- Pca2_1 HfO<sub>2</sub>(001) ferroelectric capacitor with Si-terminated MoSi<sub>2</sub>(001) electrodes under short-circuit boundary conditions, 8 cation planes thick, tetragonal MoSi2 strained to fit the film, abrupt single-domain model, polarization counted from cubic fluorite, polarized from bottom to top, with one O moved from the film's outermost layer into the electrode at the bottom interface, one per 52 Å², neutral cell, planes counted from the interface that the polarization points away from: r2SCAN+rVV10 (remark: not checked against measurements) local band energy relative to E<sub>F</sub> in cation plane 1, with the defect minus without -0.25 eV, local band energy relative to E<sub>F</sub> in cation plane 2, with the defect minus without -0.28 eV, local band energy relative to E<sub>F</sub> in cation plane 3, with the defect minus without -0.21 eV, local band energy relative to E<sub>F</sub> in cation plane 4, with the defect minus without -0.16 eV, local band energy relative to E<sub>F</sub> in cation plane 5, with the defect minus without -0.10 eV, local band energy relative to E<sub>F</sub> in cation plane 6, with the defect minus without -0.06 eV
- a shorted capacitor of polar (Pca21) Hf0.5Zr0.5O2 (001) between W(110) electrodes, 8 cation planes thick, ordered alloy, bcc W strained to fit the film, abrupt single-domain model, polarization counted from cubic fluorite, polarized from bottom to top, with one added H atom between cation planes 1 and 2 from the bottom, one per 79 Å², neutral cell, planes counted from the interface that the polarization points away from: r2SCAN+rVV10 (remark: not checked against measurements) local band energy relative to E<sub>F</sub> in cation plane 1, with the defect minus without -0.14 eV, local band energy relative to E<sub>F</sub> in cation plane 2, with the defect minus without -0.22 eV, local band energy relative to E<sub>F</sub> in cation plane 3, with the defect minus without -0.21 eV, local band energy relative to E<sub>F</sub> in cation plane 4, with the defect minus without -0.16 eV, local band energy relative to E<sub>F</sub> in cation plane 5, with the defect minus without -0.12 eV, local band energy relative to E<sub>F</sub> in cation plane 6, with the defect minus without -0.08 eV
- a shorted capacitor of wurtzite Al0.67Sc0.33N (0001) between Ti-ended TiN(111) electrodes, 8 cation planes thick, ordered alloy with zigzag chains of the rarer cation, rock-salt TiN strained to fit the film, abrupt single-domain model, polarized from bottom to top, with one added N atom in the layer of cation plane 6 from the bottom, one per 55 Å², neutral cell, planes counted from the interface that the polarization points away from: r2SCAN+rVV10 (remark: not checked against measurements; the electrode is strained by up to 5.6%) local band energy relative to E<sub>F</sub> in cation plane 1, with the defect minus without 0.04 eV, local band energy relative to E<sub>F</sub> in cation plane 2, with the defect minus without 0.20 eV, local band energy relative to E<sub>F</sub> in cation plane 3, with the defect minus without 0.37 eV, local band energy relative to E<sub>F</sub> in cation plane 4, with the defect minus without 0.52 eV, local band energy relative to E<sub>F</sub> in cation plane 5, with the defect minus without 0.56 eV, local band energy relative to E<sub>F</sub> in cation plane 6, with the defect minus without 0.64 eV
- short-circuited W(110)/wurtzite Al<sub>0.67</sub>Sc<sub>0.33</sub>N(0001)/W(110) capacitor, 8 cation planes thick, ordered alloy with zigzag chains of the rarer cation, bcc W strained to fit the film, abrupt single-domain model, polarized from bottom to top, with one N moved from the film's outermost layer into the electrode at the top interface, one per 83 Å², neutral cell, planes counted from the interface that the polarization points away from: r2SCAN+rVV10 (remark: not checked against measurements) local band energy relative to E<sub>F</sub> in cation plane 1, with the defect minus without -0.01 eV, local band energy relative to E<sub>F</sub> in cation plane 2, with the defect minus without -0.05 eV, local band energy relative to E<sub>F</sub> in cation plane 3, with the defect minus without -0.10 eV, local band energy relative to E<sub>F</sub> in cation plane 4, with the defect minus without -0.15 eV, local band energy relative to E<sub>F</sub> in cation plane 5, with the defect minus without -0.21 eV, local band energy relative to E<sub>F</sub> in cation plane 6, with the defect minus without -0.24 eV